crystal, case, functional, remark, result
nitrogen substituting for oxygen together with added hydrogen near the amorphous Al2O3/amorphous InGaZn4O7 interface, at a depth of 2.2 Å in amorphous InGaZn4O7 from interface 1, r²SCAN, one site in one model; the glass itself may hold the carrier; the passivant doesn't stay bonded at the defect; includes a wider rearrangement of the stack; its depth differs with its charge; the same calculation in HSE06 missed its lab check, "trap energy ET − EV for the +5/+1 transition, with respect to the a-InGaZn4O7 valence band 0.29 eV; trap energy ET − EV for the +5/0 transition, with respect to the a-InGaZn4O7 valence band 0.33 eV"
an O vacancy near the interface of amorphous HfO2 on amorphous InGaZn4O7, 1.8 Å into the amorphous InGaZn4O7 from interface 1, HISS, one site in one model; one charge is only metastable; the glass itself may hold the carrier; a lower structure may be missing; the same calculation in HSE06 missed its lab check, "trap energy ET − EV for the +2/0 transition, with respect to the a-InGaZn4O7 valence band 3.80 eV"